First-principles data

| compound | system | method | remark | result |
|---|---|---|---|---|
| the reaction Ru(EtCp)2* → Ru(cyclo[C(CHCH3)CHCHCHCH])(EtCp)* + H* on Ru(10-11) | - | RPBE//rev-vdW-DF2 | the reactant is unbound in this method, so this means little | energy barrier for the surface reaction from the adsorbed initial state 0.66 eV |
| dissociation step *BH2N(CH3)2 → *N(CH3)2 + *BH2 on the (321) facet of Mo | - | rev-vdW-DF2 | this method missed its lab check | energy barrier for the surface reaction from the adsorbed initial state 0.92 eV; energy of the activated complex relative to the reactant in the gas phase -1.43 eV |
| the reaction Al(CH3)Cl2* → AlCl2* + CH3* on Rh(211) | - | optB88-vdW//rev-vdW-DF2 | the same calculation in rev-vdW-DF2 missed its lab check | energy barrier for the surface reaction from the adsorbed initial state 0.05 eV; energy of the activated complex relative to the reactant in the gas phase -2.62 eV |
| formation of Ir(1,5-COD)* and cyclo[C(CHCH3)CHCHCHCH]* from Ir(cyclo[C(CHCH3)CHCHCHCH])(1,5-COD)* on Ir(111) | cod: 1,5-cyclooctadiene | rev-vdW-DF2 | this method missed its lab check | energy barrier for the surface reaction from the adsorbed initial state 0.37 eV |